1. tetragonal AlNi6Si (space group P4/mmm): r2SCAN interband ε2 (3 eV) 8.6, interband ε2 (5 eV) 8.2
2. tetragonal Al9Cu2La (space group I41/amd): r2SCAN electrons per atom (filled shells, Al 3p) 2.2, band centre from the Fermi level (filled shells, Al 3p) -4.26 eV
3. trigonal Cd2F9MgTl3 (space group P-3m1): r2SCAN electron density of states mass 1.2 m_e, effective density of conduction states at 300 K 3.5e+19 per cm³, distance to the next conduction band 0.80 eV, hole mass 2.3 m_e, hole density of states mass 14 m_e, effective density of valence states at 300 K 1.4e+21 per cm³
4. monoclinic Mn2S6Sn (space group C2/m): r²SCAN+rVV10 bulk over shear modulus 1.60, longitudinal sound speed 4.22 km/s, transverse sound speed 2.46 km/s, mean sound speed 2.73 km/s, Debye temperature 300 K, minimum lattice thermal conductivity 0.69 W/(m K)
5. Sr2Cu3ZnAs4 (space group P-4m2): r2SCAN resistivity times mean free path along worst axis 313 ×10⁻¹⁶ Ω m²
6. trigonal Br6CaInRb (space group P-31c): r²SCAN+rVV10 theoretical least direct gap 3.43 eV
7. tetragonal CoFeGa2 (space group P4/mmm): r2SCAN field gradient Vzz (Ga) -2.71 ×10²¹ V/m², field gradient's asymmetry (Ga) 0.00, quadrupole coupling size (Ga) 11.2 MHz, highest NQR line (Ga) 5.60 MHz
8. CaYAu5Ga2 (space group P4/mmm): r2SCAN resistivity times mean free path along worst axis 15.1 ×10⁻¹⁶ Ω m²
9. NH4NaNi3(P2O7)2·2H2O (space group C2/c): r²SCAN+U hole mass (along b) 16 m_e, hole mass (along c) 23 m_e
10. Sc3RhGa12 (space group P4/mmm): r2SCAN volume 16.4 Å³ per atom
11. monoclinic Ag3Ca3Cu (space group C2/m): r2SCAN mean Bader charge (Ca) 1.36 e, mean Bader charge (Cu) -0.58 e, mean Bader charge (Ag) -1.17 e
12. monoclinic Al12GaMg16 (space group Cm): r2SCAN nearest neighbours (Al–Al) 2.67 Å, nearest neighbours (Ga–Al) 2.73 Å, nearest neighbours (Mg–Al) 2.84 Å, nearest neighbours (Mg–Ga) 2.98 Å, nearest neighbours (Mg–Mg) 3.01 Å